DFT results

According to detailed balance with unit sticking on optB88-vdW//rev-vdW-DF2, adsorbed CH₃CHNC(CH₃)NC(CH₂)CH₃ on the Ni-terminated (100) surface of δ-Ni₂Si (axis convention b < a < c) (remark: the same calculation in rev-vdW-DF2 missed its lab check on binding energies) has a log10 of the desorption rate constant in s⁻¹ (200 °C) of -11.0, a log10 of the desorption rate constant in s⁻¹ (300 °C) of -5.4 and a log10 of the desorption rate constant in s⁻¹ (400 °C) of -1.5.
According to detailed balance with unit sticking on optB88-vdW//rev-vdW-DF2, SiH₂I₂ adsorbed on the Si-terminated NbSi₂(101̄2) surface (remark: the same calculation in rev-vdW-DF2 missed its lab check on binding energies; an adsorbate has partly split; some starts fell apart, so it may be short-lived) has a log10 of the desorption rate constant in s⁻¹ (200 °C) of 1.5, a log10 of the desorption rate constant in s⁻¹ (300 °C) of 4.1 and a log10 of the desorption rate constant in s⁻¹ (400 °C) of 5.9.
At the detailed balance with unit sticking on r2SCAN+rVV10//rev-vdW-DF2 level, cyclo[C(CH3)(SiCl3)CHCHCHCH] adsorbed on Si-terminated PtSi(011) (axes b < a < c) (remark: the same calculation in rev-vdW-DF2 missed its lab check on binding energies) shows a log10 of the desorption rate constant in s⁻¹ (200 °C) of -3.6, a log10 of the desorption rate constant in s⁻¹ (300 °C) of 0.4 and a log10 of the desorption rate constant in s⁻¹ (400 °C) of 3.2.
At the detailed balance with unit sticking on r2SCAN+rVV10//rev-vdW-DF2 level, the MoCl₅/Mo(321) adsorption system (remark: the same calculation in rev-vdW-DF2 missed its lab check on binding energies; some starts fell apart, so it may be short-lived) shows a log10 of the desorption rate constant in s⁻¹ (200 °C) of -62.2, a log10 of the desorption rate constant in s⁻¹ (300 °C) of -48.2 and a log10 of the desorption rate constant in s⁻¹ (400 °C) of -38.4.
At the detailed balance with unit sticking on optB88-vdW//rev-vdW-DF2 level, CH₂NH adsorbed on the (131) surface of C54-phase TiSi₂ with mixed Si/Ti termination (lattice parameters a < b < c) (remark: the same calculation in rev-vdW-DF2 missed its lab check on binding energies) shows a log10 of the desorption rate constant in s⁻¹ (200 °C) of -4.9, a log10 of the desorption rate constant in s⁻¹ (300 °C) of -0.9 and a log10 of the desorption rate constant in s⁻¹ (400 °C) of 1.9.
According to detailed balance with unit sticking on r2SCAN+rVV10//rev-vdW-DF2, MoF4 adsorbed on Si-terminated Mo5Si3(110) (remark: the same calculation in rev-vdW-DF2 missed its lab check on binding energies) has a log10 of the desorption rate constant in s⁻¹ (200 °C) of -6.9, a log10 of the desorption rate constant in s⁻¹ (300 °C) of -2.4 and a log10 of the desorption rate constant in s⁻¹ (400 °C) of 0.8.
At the detailed balance with unit sticking on RPBE//rev-vdW-DF2 level, MoOBr₃ on Si-terminated hexagonal MoSi₂(101̄1) (remark: the same calculation in rev-vdW-DF2 missed its lab check on binding energies; the surface itself rearranges; some starts fell apart, so it may be short-lived) shows a log10 of the desorption rate constant in s⁻¹ (200 °C) of 4.5, a log10 of the desorption rate constant in s⁻¹ (300 °C) of 7.0 and a log10 of the desorption rate constant in s⁻¹ (400 °C) of 8.8.
According to detailed balance with unit sticking on r2SCAN+rVV10//rev-vdW-DF2, cyclo-CH₂CH₂CH₂CH₂CH₂CH₂ adsorbed on Rh(111) (remark: the same calculation in rev-vdW-DF2 missed its lab check on binding energies; the slab's lower magnetic state isn't used) has a log10 of the desorption rate constant in s⁻¹ (200 °C) of 5.4, a log10 of the desorption rate constant in s⁻¹ (300 °C) of 7.1 and a log10 of the desorption rate constant in s⁻¹ (400 °C) of 8.3.